Computed values

monoclinic hafnium oxide (P2$_{1}$/c), Ti$_\text{i}$, charge +3, spin 1/2, about C1 symmetry, nucleus: Ti with 6 O at 1.89 to 2.67 Å and 2 Hf at 2.57 to 2.69 Å, part of the defect and with the most spin by HSE06 hybrid DFT (remark: transition-metal guests' couplings missed their lab check; the orbital term is left out, and may be large) => dipolar hyperfine constant T for ⁴⁷Ti (A∥ = a$_{iso}$ + 2T) 11.3 MHz
β-Si3N4 (P63/m), interstitial Ti, charge 0, spin 1, about Ci symmetry, nucleus: Ti with 6 N at 2.44 to 2.46 Å and 6 Si at 2.71 to 2.81 Å, part of the defect and with the most spin by r²SCAN on HSE06 geometries (remark: transition-metal guests' couplings missed their lab check; this charge is never the stable one; the orbital term is left out, and may be large; in a test radical the isotropic part was over 25% off the all-electron value) => dipolar hyperfine constant T for ⁴⁷Ti (A∥ = a$_{iso}$ + 2T) 3.25 MHz
rutile titanium dioxide (P4$_{2}$/mnm), v$_\text{O}$, charge 0, spin 1, about C1 symmetry, nucleus: Ti with 6 O at 2.00 to 2.03 Å, with the most spin by PBEsol on HSE06 geometries (remark: hardly checked against measurements for such a metal; the orbital term is left out, and may be large) => dipolar hyperfine constant T for ⁴⁷Ti (A∥ = a$_{iso}$ + 2T) 3.09 MHz